Simulation summary

formula	space group	functional	remark	enthalpy of mixing ΔH_mix from the R3 end members Cu2Ti3TeP6O24 and Ag2Ti3TeP6O24 [meV atom⁻¹]
CuAgTi3TeP6O24	R3	HSE06+D3(BJ)	doubtful: it includes the strain energy of another functional's geometry	2.354